DFT results

When an O atom (in CO; bonded to C, and to 2 W of the surface) of the adsorbed product of the step W(CO)6 → W(CO)5* + CO* on bare W(110) (coverage 0.88 per nm²) is calculated with PBEsol ΔSCF on r²SCAN+rVV10 geometries (remark: its lab check passed, but had no case like this; the product may have lower forms), the O 1s binding energy (referenced to the Fermi level, calibrated to one measured line) is 532.03 eV.
We ran r²SCAN ΔSCF on r²SCAN+rVV10 geometries on an O atom (in C4H11O2Si; bonded to H and Si; accepting an H bond from O, donating an H bond to O) of the adsorbed product of the step O-Si(nPr)(OMe)2* + H2O → O-Si(nPr)(OH)(OMe)* + MeOH (earlier: Si(nPr)(OMe)3 binds at O-H and loses OMe as MeOH) on am-SiO2 with a surface OH concentration of 4.1 per nm² (adsorption density 0.69 nm⁻²) (remark: its lab check passed, but had no case like this; one small patch, and a learned potential made the glass; the surface is metastable, as it has a lower form; the product may have lower forms) and found that its O 1s XPS peak position on a binding-energy scale zeroed at the adsorbate-free surface's vacuum level and calibrated with one measured line is 538.09 eV, its XPS chemical shift of O 1s from the substrate component is -0.12 eV, its ΔBE_initial(O 1s) vs. substrate peak is -0.37 eV and its final-state (screening) contribution to the O 1s binding energy shift from the substrate line is 0.25 eV.
When an O atom (in a molecule with no bond to the surface; bonded to H and O; accepting an H bond from O, donating an H bond to O; one of 2 alike) of intact adsorbed H2O2 on am-Al2O3 with a surface OH concentration of 7.2 per nm² (adsorption density 0.90 nm⁻²) is calculated with PBEsol ΔSCF on r²SCAN+rVV10 geometries (remark: one small patch, and a learned potential made the glass; the surface is metastable, as it has a lower form; less sure, as electrons probably drifted into a level that the hole pulls down), the O 1s XPS peak position on a binding-energy scale zeroed at the adsorbate-free surface's vacuum level and calibrated with one measured line is 538.57 eV and the XPS chemical shift of O 1s from the substrate component is 2.52 eV.
We ran r²SCAN ΔSCF on r²SCAN+rVV10 geometries on a surface O atom (bonded to 2 Hf, and to Si of the adsorbate; 0.1 Å above the adsorbate-free surface's top heavy atom) beside reacted SiMe2(NMe2)2 (split into C4H12NSi (on Hf and O) and C2H6N (on Hf)) on pristine monoclinic HfO2(-111) (adsorption density 0.76 nm⁻²) (remark: its lab check passed, but had no case like this; other products may be lower) and found that its O 1s XPS peak position on a binding-energy scale zeroed at the adsorbate-free surface's vacuum level and calibrated with one measured line is 536.40 eV, its XPS chemical shift of O 1s from the substrate component is 0.91 eV, its ΔBE_initial(O 1s) vs. substrate peak is 0.22 eV and its final-state (screening) contribution to the O 1s binding energy shift from the substrate line is 0.69 eV.
We ran PBEsol ΔSCF on r²SCAN+rVV10 geometries on a surface O atom (bonded to 4 In; 1.8 Å below the surface's top heavy atom; one of 9 alike) of fluorinated bixbyite In2O3(111), with 3.4 bridging F per nm² (remark: its lab check passed, but had no case like this) and found that its O 1s CEBE (vs. vacuum, calibrated to one measured line) is 535.76 eV and its XPS chemical shift of O 1s from the substrate component is 0.18 eV.
We ran PBEsol ΔSCF on r²SCAN+rVV10 geometries on an O atom (in CO; bonded to C) of the adsorbed product of the step Mo(CO)6 → Mo(CO)5* + CO* on clean Al(111) (adsorption density 0.91 nm⁻²) (remark: its lab check passed, but had no case like this; the product may have lower forms) and found that its O 1s binding energy (referenced to the Fermi level, calibrated to one measured line) is 532.66 eV.
We ran PBEsol ΔSCF on r²SCAN+rVV10 geometries on an O atom (bonded to C, and to Ti of the surface) of intact adsorbed tBuCOOH on bare TiN(100) surface (adsorption density 0.86 nm⁻²) (remark: its lab check passed, but had no case like this; at best metastable, as a reacted form is lower; the hole is probably overscreened in this small cell) and found that its O 1s binding energy (referenced to the Fermi level, calibrated to one measured line) is 531.35 eV.
When an O atom (in CO; bonded to C) of reacted W(CO)6 (split into C5O5W (on Mo and O) and CO (on Mo)) on Mo(110)-(2×1)-O (θ = 1/2, 3-fold hollow sites) (adsorption density 0.89 nm⁻²) is calculated with r²SCAN ΔSCF on r²SCAN+rVV10 geometries (remark: its lab check passed, but had no case like this; other products may be lower), the O 1s binding energy (referenced to the Fermi level, calibrated to one measured line) is 531.25 eV.